First-principles data

According to vdW-DF3-opt2, TiMnRhGe (F-43m) (remark: without LO-TO splitting) has a highest optical phonon frequency at Γ of 258 cm-1.
According to GGA-PBEsol, SiGeC$_2$ (No. 115) has a volume per atom of 11 Å³ per atom.
According to PET-OMat-S (machine-learned potential), titanium vanadium silicide (Ti$_2$VSi$_3$) (No. 38) (-0.8% biaxial strain in the (100) plane) has a volume per atom of 14 Å³ per atom.
According to PET-OMat-S (machine-learned potential), lanthanum ruthenium germanide (LaRuGe$_2$) (No. 166) has a volume per atom of 21 Å³ per atom.
According to MACE-MPA-0 (machine-learned potential), hafnium gallium carbide (Hf$_6$Ga$_2$C) (No. 123) (on the lattice of Ti6Ga2C) has a lowest ω$_{opt}$(Γ) (< 0 if imaginary) of 91.74 cm-1.
At the PET-MAD-S 1.6 (machine-learned potential) level, Ga5P3As2 (R3m) shows a volume per atom of 21 Å³ per atom.
At the HSE level, MnFeIn$_2$ intermetallic (No. 225) shows a volume per atom of 19 Å³ per atom.
At the GGA-PBEsol level, lead tin fluoride (Pb$_2$SnF$_8$) (No. 12) shows a volume per atom of 17 Å³ per atom.